First-principles data

1. Cd3Sn2Se3TeS (space group Cm): HSE06 hybrid DFT theoretical band-gap energy 1.52 eV
2. cubic MgMn₃Te₄ (space group P-43m): DFT (PBEsol) (remark: not the ground state) ρ 4.635 g/cm³, mean NN distance 2.721 Å, cell parameter a 6.305 Å, mean Mn-site bond distance (CN = 4) 2.711 Å